Calculated properties

* orthorhombic Ra₃SiO (Pnma), lanthanum atom occupying a radium lattice site: a hydrogen-like model (on r²SCAN+rVV10's band mass) (remark: a hydrogen-like estimate) La donor level below the conduction band minimum 0.01 eV, deepest defect transition level, from the nearer of the VBM and CBM 0.01 eV